Computed values

At the PBEsol level, substitutional In on the Nb site at the 1/2⟨111⟩ screw dislocation in niobium (Nb) in Im-3m (Burgers vector 1/2⟨111⟩, line along ⟨111⟩, one defect per 8.5 Å of line) shows a nearest-neighbor distance of In in the bulk of 2.88 angstrom and a Löwdin atomic charge on In (bulk) of -0.76 e.